When IrMnO<sub>4</sub> (100) in No. 109 is calculated with the study of adsorption in HSE06+D4 (starting from r²SCAN's structures), the adsorption energy of NH3 by HSE06+D4 is -2.39 eV.
We ran the study of adsorption in HSE06+D4 (starting from r²SCAN's structures) on wolframite-type scandium niobate (010) (slab: large) and found that its adsorption energy of NH3 by HSE06+D4 is -1.18 eV.
We ran the study of adsorption in HSE06+D4 (starting from r²SCAN's structures) on Cu<sub>2</sub>CaO<sub>4</sub> (110) in No. 88 and found that its adsorption energy of NH3 by HSE06+D4 is -1.53 eV.
When the (011) facet of MgCrO<sub>4</sub> (magnesium chromate) in No. 63 is calculated with the study of adsorption in HSE06+D4 (starting from r²SCAN's structures), the adsorption energy of NH3 by HSE06+D4 is -1.21 eV.
When M-fergusonite samarium niobate (010) (slab: large) is calculated with the study of adsorption in HSE06+D4 (starting from r²SCAN's structures), the adsorption energy of NH3 by HSE06+D4 is -1.09 eV.
We ran the study of adsorption in HSE06+D4 (starting from r²SCAN's structures) on the (010) surface of InNbO4 in P2/c (slab: large) and found that its adsorption energy of NH3 by HSE06+D4 is -1.25 eV.